Computed values

We ran HISS on F on O's site in amorphous InGaZnO4 (cooled at 270 K/ps) (at an O site originally bonded to Ga at 1.84 Å, Zn at 2.05 Å, In at 2.14 Å, Zn at 2.18 Å) (remark: a learned potential made the glass; not checked against measurements; one site in one model) and found that its reaction energy of filling the O vacancy (negative if favourable) (from ½F2, charge 0 when empty and +1 when filled, Fermi level at the conduction band minimum) is -4.46 eV and its reaction energy of filling the O vacancy (negative if favourable) (from ½F2, charge +2 when empty and +1 when filled, Fermi level at the conduction band minimum) is -6.18 eV.